First-principles data

## FeRu2B3 [R32]
PET-OMat-S (machine-learned potential) results
bulk modulus: 291 GPa

## InAsS3, phosphorus atom occupying an arsenic lattice site in a sheet, 1 of 4 replaced
HSEsol results
calculated widest gap in the density of states around E_F: 1.345 eV
calculated occupied-unoccupied gap: 1.345 eV

## WAlN2 [P3m1], (11-20) surface, 7.5 Å film
r2SCAN+D3(BJ) results
DOS within ~0.2 eV of E_F: 0.176 states/eV per atom

## SrMgC4 [C2/m]
r2SCAN+D4 results
calculated band gap: 2.04 eV

## NiAuSn3 [P21/c]
r2SCAN+rVV10 results
cell volume per atom: 20.4 Å3/atom

## Cs2AuMnBr6 [I4/mmm], neutral gold self-interstitial, supercell size: 30 atoms
r2SCAN+rVV10 results
net spin magnetic moment per cell: 13 Bohr magnetons
largest local spin magnetic moment μ_spin: 4.320 Bohr magnetons

## CrNi6Sb [P4/mmm], iron atom occupying a nickel lattice site (next to 2 Cr, 8 Ni and 2 Sb), 1 of 24 replaced
r²SCAN results
DOS within ~0.4 eV of E_F: 0.891 states/eV per atom
spin polarisation of the electronic states near the Fermi level: 11.39 %
net spin magnetic moment per cell: 24.08 Bohr magnetons
largest local spin magnetic moment μ_spin: 3.095 Bohr magnetons

## Co3Ni [R-3m]
SevenNet-l3i5 (machine-learned potential) results
elastic stiffness c44: 76.92 GPa
ν_VRH: 0.282
polycrystalline longitudinal sound velocity: 5.565 km s⁻¹
transverse acoustic velocity v_T in polycrystalline form: 3.064 km s⁻¹
Debye temperature from elastic constants: 459.1 K

## MoCuAl10 [P-1], neutral antisite copper on the aluminum sublattice (next to 10 Al, 1 Cu and 1 Mo), 36-site supercell, all Δμ = 0 relative to the elemental phases
HSE results
remark: doubtful: it includes the strain energy of another functional's geometry
formation energy E_f: -0.54 eV

## NbIr [P4/mmm], W substituting for Ir, 1 in 16
GGA-PBEsol results
remark: doubtful
substitution energy: 1.97 eV

## rock-salt CrN [Fm-3m], (001) surface, 6.1 Å film
r²SCAN results
remark: not the ground state
surface energy per unit area: 1.62 J m-2

## TiMn2Al [Fm-3m], tin atom occupying an aluminum lattice site, 1 of 8 replaced
PET-OMat-S (machine-learned potential) results
substitution energy: 0.76 eV

## Ni [R-3m], neutral nickel vacancy (site 1 of 2), 27-site supercell, all Δμ = 0 relative to the elemental phases
GGA-PBEsol results
remark: doubtful: it relaxed to a cell whose proportions differ from the given one's by over 8%
formation energy E_f: 1.66 eV

## Cu3Au-type Pt3In, copper atom occupying an indium lattice site, 1 of 8 replaced
r2SCAN+SOC results
DOS within ~0.4 eV of E_F: 0.736 states/eV per atom

## BaSrGe2 [Pmc21], (010) surface, 6.3 Å film
r²SCAN results
DOS within ~0.2 eV of E_F: 0.354 states/eV per atom

## V11Mo(001) [Immm], thickness t = 12.6 Å
HSE results
remark: doubtful: it includes the strain energy of another functional's geometry
surface energy per unit area: 2.81 J m-2

## Hf4Ti2SiGe3 [Cm]
MACE-MPA-0 (machine-learned potential) results
cell volume per atom: 18.0 Å3/atom

## 3R-YCuO2, hydrogen atom occupying an oxygen lattice site, 1 of 14 replaced
r2SCAN+D3(BJ) results
remark: doubtful: the moment doesn't fit the electron count, so bands are partly filled on this k-mesh
net spin magnetic moment per cell: 0.556 Bohr magnetons
largest local spin magnetic moment μ_spin: 0.012 Bohr magnetons

## Ta5NbMo6 [Immm]
r²SCAN results
DOS within ~0.4 eV of E_F: 0.727 states/eV per atom

## Ga4Al3P3As4 [R3m], neutral vacant arsenic site (site 3 of 4), supercell size: 42 atoms
AM05 results
remark: doubtful: the moment doesn't fit the electron count, so bands are partly filled on this k-mesh
net spin magnetic moment per cell: 0.778 Bohr magnetons
largest local spin magnetic moment μ_spin: 0.171 Bohr magnetons

## Ba2AuSb [Fm-3m]
PBE0-1/3 results
VRH shear modulus G: 19.86 GPa
VRH-averaged elastic modulus E: 49.74 GPa
ν_VRH: 0.252
polycrystalline longitudinal sound velocity: 2.934 km s⁻¹
transverse acoustic velocity v_T in polycrystalline form: 1.689 km s⁻¹
Debye temperature from elastic constants: 170.1 K

## Fe2CoNi(11-20) [R3m], thickness t = 3.7 Å
r2SCAN+rVV10 results
net magnetization: 2.21 Bohr magnetons per atom

## Mg2Pt9Sb [P4/mmm], lithium atom occupying a magnesium lattice site, 1 of 8 replaced
r²SCAN results
DOS within ~0.4 eV of E_F: 0.595 states/eV per atom

## Sc3Hf4Zr4 [P-1], neutral vacant hafnium site (next to 6 Hf, 1 Sc and 5 Zr), 44-site supercell, all Δμ = 0 relative to the elemental phases
SG4 results
remark: doubtful: it includes the strain energy of another functional's geometry
formation energy E_f: 2.39 eV